C8H4O4Sn (C2)
functional: r2SCAN+rVV10
computed bandgap: 2.63 eV

Hf9Mo4As (P63/mmc)
functional: r2SCAN meta-GGA
E_f: -0.29 eV/atom

CrSnSe3 (P21/m)
functional: r2SCAN+rVV10
ρ × λ (worst axis): 176 ×10⁻¹⁶ Ω m²

C₂₄H₃₂N₆NiO₁₂ (P1̄, No. 2)
functional: r2SCAN+rVV10
CBM effective mass: 13.00 m₀